First-principles data

According to optB88-vdW, CaSnTi₂O₆ [Pmm2] (remark: doubtful: it includes the strain energy of another functional's geometry) has a formation energy from the elements of -3.04 eV atom⁻¹.
According to rigid-ion Morse (force field), TiGeSiO₆ [P2] ((001) plane strained biaxially by -3%, remaining dimensions unchanged) has a strain energy E_s of 24.53 meV per atom and an average in-plane stress (tensile positive) of -8.260 GPa.
According to GFN1-xTB (tight binding), β-tin Si [I4₁/amd] has a N(E) within ~0.2 eV of E_F of 0.537 states/eV per atom and an average Fermi velocity of 8.022 10⁵ m/s.
According to DFT-PBEsol, Mg₃CdZn₄O₈ [Pm] (uniaxially strained by -1% along [001]) has a m_e* of 0.20 m_e.
At the SevenNet-l3i5 (machine-learned potential) level, PtPdSi [P6̄2m] (biaxial ε_∥ = -1.5%, (0001) plane) shows a softest optical mode frequency at q = 0 (negative if unstable) of 38.33 cm-1.
At the DFT-PBEsol level, CrTiCN [Cm] (biaxial ε_∥ = +1.5%, (001) plane) shows a N(E) within ~0.4 eV of E_F of 0.378 states/eV per atom, a largest on-site spin moment of 1.799 μ_B, a strain energy E_s of 7.274 meV per atom and an average in-plane stress (tensile positive) of 8.671 GPa.
According to MACE-MPA-0 (machine-learned potential), PtCo₃GeSi₃ [Pm] has a volume of 13.0 Å³ per atom.
At the LDA (VWN) level, InTe [P6₃/mmc] (remark: doubtful: it includes the strain energy of another functional's geometry) shows an E − E(C2/m) of -4.80 meV per atom.
At the WC level, YSc₂InN₄ [I4̄m2] shows a computed direct band gap of 0.734 eV.
According to DFT (LDA), WNbS₂Se₂ [P3m1] has a N(E) within ~0.2 eV of E_F of 0.460 states/eV per atom.
At the DFT (LDA) level, Li₂NbSe₂ [P4̄m2] (biaxial ε_∥ = +2.4%, (001) plane) shows a N(E) within ~0.2 eV of E_F of 0.789 states/eV per atom.
According to B3LYP, Ge₃Sc₂Se₃Te₃ [C2/m] (uniaxially strained by +1.6% along [001]) (remark: doubtful: the step to a band edge, which was taken from another method's bands, may not hold here) has a computed E_gap of 1.35 eV.